First-principles data

compound	symmetry	functional	optical dielectric constant calculated with r2SCAN	experimental value
Zn3TeO4F4	P2/c	DFT-r2SCAN	3.34	-
CdAl3PbAs5	P1	DFT-r2SCAN	12.72	-
CuSr2BaSbTe2	P63/mmc	DFT-r2SCAN	7.91	-
Lu2SeS2	C2/c	DFT-r2SCAN	6.12	-
ordered Cd0.25Zn0.75O	I-42m	DFT-r2SCAN	5.20	-
Ca3LaH9	P-3m1	DFT-r2SCAN	4.61	-
NaLi10Ca4NbSi4S20	I222	DFT-r2SCAN	4.70	-
Si33C31	P-43m	DFT-r2SCAN	6.86	-
BaSiF6	R-3m	DFT-r2SCAN	2.16	-
cubic InAs	F-43m	DFT-r2SCAN	13.79	electronic permittivity = 11.7
In2SiSe4	I222	DFT-r2SCAN	7.10	-
SrGeF6	R-3	DFT-r2SCAN	2.23	-
Al6Sc4MgO16	C2/m	DFT-r2SCAN	3.31	-
NaLaTi2O6	Cmmm	DFT-r2SCAN	5.68	-
Mo2Ta2O11	R-3m	DFT-r2SCAN	4.20	-
OsSi2P4	P21	DFT-r2SCAN	14.73	-